Computed values

compound	space group	system	theory	remark	result
amorphous In-Ga mixed oxide with a molar In-to-Ga ratio of 3:1	-	O atom (bonded to 2 In and 1 Ga at 2.03 to 2.08 Å), pristine, quenched model 4	LAK on r²SCAN geometries	such values missed their lab check; a learned potential made the glass	C_Q (e²qQ/h) of ¹⁷O 4.91 MHz
tetragonal (P42/nmc) ZrO2:Y with Y at a cation-site fraction of 6.25% and compensating V_O at an O-site fraction of 1.56%	-	zero stress, one Zr30Y2O63 special quasirandom structure (SQS)	HSE	not checked against measurements	calculated band gap (counting any defect levels) 5.69 eV
amorphous phase of In-Ga-Zn-O with 3:1:2 cation stoichiometry	-	Zn atom (bonded to 4 O; 3.89 Å from the defect) at an O vacancy holding one H (charge +1; as H on metal; the missing O was bonded to 1 In, 1 Ga and 2 Zn; nearest metals Ga at 1.7 Å, In at 2.2 Å, Zn at 2.9 Å, Zn at 3.0 Å and Zn at 3.0 Å)	r²SCAN	such values missed their lab check; a learned potential made the glass; includes a lasting rearrangement of the glass	⁶⁷Zn NMR quadrupolar coupling parameter C_Q 13.5 MHz; EFG asymmetry parameter η 0.86
Ag adatom on a free-standing h-BN monolayer with a 21.8° 5-7 grain boundary with N-N bonds	-	adsorption from the upper side, relaxed	r²SCAN+rVV10	this method missed its lab check	z (mid-plane of the sheet = 0) 2.71 Å
amorphous phase of In-Ga-Zn-O with 1:1:4 cation stoichiometry	-	Zn atom (bonded to 4 O at 1.96 to 2.03 Å), pristine, quenched model 3	r²SCAN	such values missed their lab check; a learned potential made the glass	⁶⁷Zn NMR quadrupolar coupling parameter C_Q 17.8 MHz; EFG asymmetry parameter η 0.67
Si	-	manganese interstitial, charge 0, spin 3/2, about C3v symmetry, nucleus: Si with 4 Si at 2.36 to 2.42 Å and 1 Mn at 2.70 Å, 2.7 Å from the atom with the most spin, mean of 3 alike	DD-PBE0 on HSE06 geometries	-	Voronoi spin population of the atom 0.001 electrons
isolated K⁰–Ba⁰ atom pair	-	state: lowest found, energy reference: free atoms	scalar-relativistic ωB97M-V	not checked against measurements	V(r = 0.25 Å) 10779.6 eV; V(r = 0.3 Å) 6981.4 eV; V(r = 0.35 Å) 4713.6 eV; V(r = 0.4 Å) 3320.6 eV; V(r = 0.45 Å) 2424.5 eV; V(r = 0.5 Å) 1810.5 eV
initially bare amorphous InGaZnO4, after replacing 1.7 O per nm² by 2 Cl each	-	1.16 nm² cell	r²SCAN+rVV10	one patch of a glass that a learned potential made	shift of the vacuum level from the unmodified surface, relative to the potential deep in the slab 0.46 eV
gas-phase dissociative electron attachment e⁻ + SiF2(NEtMe) → SiF(NEtMe) + F⁻	-	-	B2GP-PLYP-D3(BJ)//ωB97X-D3(BJ)	not checked against measurements	0 K thermochemical limit for the reaction 1.13 eV
bare, unpassivated NiSi(010) (space group No. 62, Pnma setting, b shortest)	-	Cl atom (bonded to Mo, and to Si of the surface; one of 2 alike) of intact adsorbed MoOCl4, 0.89 nm⁻² coverage	r²SCAN+rVV10	the thin slab distorts; the surface is metastable, as it has a lower form; at best metastable, as a reacted form is lower	internuclear distance of the chlorine-molybdenum bond 2.65 Å; Cl–Si bond length to the surface 2.19 Å; Δz above the uppermost heavy atom of the adsorbate-free surface 2.1 Å
a-Si2N2O slab carrying 1.7 NH2, 3.4 OH and 3.4 NH per nm² of surface	-	etch step (*NH)2(*O)SiF + HF(g) → (*NH)2SiF2 + *OH (HF breaking the Si-O back bond), starting coordination of the Si site: 1 F at 1.59 Å + 1 O at 1.64 Å + 2 N at 1.69, 1.71 Å, scissile bond 1.64 Å, A_cell = 1.18 nm²	r²SCAN+rVV10	its edge-sharing tetrahedra may be unusually reactive; one patch of a glass that a learned potential made; one site of one small amorphous model; the surface is metastable, as it has a lower form	interatomic distance between the newly bonded Si and F atoms in the product 1.59 Å; interatomic distance between the newly bonded O and H atoms in the product 0.97 Å
aqueous-phase silicon–oxygen bond cleavage by HF2⁻ in hydrogen silsesquioxane modeled as the SiH2(OH)–OSiH3 cluster	-	associative pathway, 3 additional explicit waters, etchant concentration 1 mol/L	ωB97M-V/SMD//B3LYP-D4	this method missed its lab check	ΔG of the reactant complex vs. separated reactants (25 °C) 21.1 kJ/mol; Gibbs free energy of the first transition state (Si-F bond formation) relative to the separated reactants at 25 °C 41.4 kJ/mol; relative Gibbs energy of the intermediate adduct (25 °C, separated reactants taken as zero) 27.9 kJ/mol; free energy of the product complex with respect to the isolated reactants at 25 °C 2.2 kJ/mol
the gas-phase protolysis SiCl(CH3)3 + HCOOH → SiCl(CH3)2(OCHO) + CH4	-	-	PBE0-D3(BJ)//ωB97X-D3(BJ)	-	reaction enthalpy ΔH_r (298 K) -90.1 kJ/mol
a 3-atom Rh cluster on α-cristobalite SiO2(101) with 2.4 OSiMe3 and 2.4 OH per nm²	-	unreacted with the surface	rev-vdW-DF2	the same calculation in r2SCAN+rVV10 missed its lab check; may include a change of the surface itself; an atom lies within the surface; rests on an intact structure that is metastable against reacting with the surface; the flat form isn't level	energy of the heaped or upright form less the flat-lying form 0.10 eV
Cu	#225	randomly distributed C interstitials, defect-to-lattice-site ratio 12.0:100	GGA-PBEsol	-	crystallographic density D_x 8.71 g/cm3; (V − V_perfect)/V_perfect at equal number of lattice sites (uncertainty ≥ 0.5 pp) 9.5 %
Ga2O3 in the amorphous state	-	Ga atom (bonded to 5 O; 2.94 Å from the defect) at interstitial H (charge -1; as H on metal; nearest metals Ga at 1.5 Å, Ga at 2.9 Å, Ga at 2.9 Å, Ga at 3.0 Å and Ga at 3.3 Å)	HSE06 on r²SCAN geometries	such values missed their lab check; a learned potential made the glass; usually not the lowest form at this charge; the sign means little, as η is near 1	quadrupole interaction constant C_Q of the ⁷¹Ga nucleus -12.7 MHz